Simulation summary

elementary step HCOOH* → CHOH* + O* on (CH3)3CN-covered Mo(110) with 1.7 preadsorbed (CH3)3CN per nm², 1.75 nm² cell
functional: harmonic transition-state theory on optB88-vdW//rev-vdW-DF2
remark: the same calculation in rev-vdW-DF2 missed its lab check on clean surfaces' barriers; any barrier to entering the layer is left out
decadic logarithm of the reactive sticking coefficient at 300 °C in the absence of blocking by the layer: 0.0

fragmentation of surface-bound Al(C2H5)3 into Al(C2H5)2 and C2H5 adsorbates on Al-terminated RuAl(100) after preadsorption of 11.2 × 10¹⁴ F atoms/cm², 1.07 nm² cell
functional: harmonic transition-state theory on rev-vdW-DF2
remark: this method missed its lab check on clean surfaces' barriers; the layer rearranges into a higher form than its reference, and a lower one may exist; any barrier to entering the layer is left out; may be too fast, as any rise to the separated fragments isn't counted
decadic logarithm of the reactive sticking coefficient at 300 °C in the absence of blocking by the layer: 0.0

the reaction HCOOH* → COOH* + H* on Ir(211) precovered with 1.6 (MeCp) per nm², 1.82 nm² cell
functional: harmonic transition-state theory on RPBE//rev-vdW-DF2
remark: any barrier to entering the layer is left out
decadic logarithm of the reactive sticking coefficient at 300 °C in the absence of blocking by the layer: -2.8

reaction Rh(C2H4)2(Cp)* → Rh(C2H4)(Cp)* + C2H4* on Rh(100)
functional: harmonic transition-state theory on rev-vdW-DF2
remark: this method missed its lab check on barriers; an earlier saddle may be higher
log10 of the reactive sticking probability at 300 °C: 0.0

the reaction Si3H8* → SiH3SiHSiH3* + H* on Si-terminated tetragonal MoSi2(112) precovered with 3.6 (Cp) per nm², 1.65 nm² cell
functional: harmonic transition-state theory on RPBE//rev-vdW-DF2
remark: the barrier may be too high, as the path starts above the reactants' lowest state; the layer rearranges into a higher form than its reference, and a lower one may exist; the search may have missed a lower arrangement of the layer
decadic logarithm of the reactive sticking coefficient at 300 °C in the absence of blocking by the layer: -28.4

reaction HI* → H* + I* on Ru(0001) precovered with 0.6 cymene per nm², 1.59 nm² cell, cymene: p-cymene
functional: harmonic transition-state theory on RPBE//rev-vdW-DF2
remark: the path may rise further; any barrier to entering the layer is left out; only an estimate, as no saddle converged
decadic logarithm of the reactive sticking coefficient at 300 °C in the absence of blocking by the layer: -2.5

reaction Al(CH3)3* → Al(CH3)2* + CH3* on Al-terminated γ-TiAl(110) precovered with 17.5 F per nm², 1.37 nm² cell
functional: harmonic transition-state theory on r2SCAN+rVV10//rev-vdW-DF2
remark: the same calculation in rev-vdW-DF2 missed its lab check on clean surfaces' barriers; the layer has a lower arrangement that the search missed; the barrier may be too high, as the path starts above the reactants' lowest state; the surface itself rearranges; the search may have missed a lower arrangement of the layer; may include a further rebuilding of the surface; any barrier to entering the layer is left out; the slab's lower magnetic state isn't used
decadic logarithm of the reactive sticking coefficient at 300 °C in the absence of blocking by the layer: -3.3